We ran r2SCAN on Si diffusion along the Σ11 (113)[1-10] symmetric tilt grain boundary in fcc Cu (remark: this method missed its lab check) and found that its diffusion activation energy along [1$\bar{1}$0], including any defect formation is 1.31 eV, its diffusion activation energy along [33$\bar{2}$], including any defect formation is 1.71 eV, its minimum activation energy over directions, referenced to bulk diffusion is -0.50 eV and its activation energy of the triple product sδD_gb minus that of bulk diffusion (easiest direction) is -0.58 eV.
We ran r2SCAN on nickel grain-boundary diffusion along the CSL Σ5 (310)[001] symmetric tilt boundary in face-centred cubic rhodium (remark: this method missed its lab check) and found that its diffusion activation energy along [001], including any defect formation is 1.43 eV.
We ran r2SCAN on P transport along the (20$\bar{2}$1)/[1$\bar{2}$10] symmetric tilt grain boundary in hexagonal close-packed Ru (remark: this method missed its lab check) and found that its diffusion activation energy along [1$\bar{2}$10], including any defect formation is 2.60 eV, its diffusion activation energy along [10$\bar{1}$$\bar{4}$], including any defect formation is 4.16 eV, its minimum activation energy over directions, referenced to bulk diffusion is -1.02 eV and its activation energy of the triple product sδD_gb minus that of bulk diffusion (easiest direction) is -2.38 eV.
When bulk diffusion of Th in Ir is calculated with PBEsol (remark: the same calculation in r2SCAN missed its lab check), the diffusion activation energy Q, including any defect formation is 3.38 eV.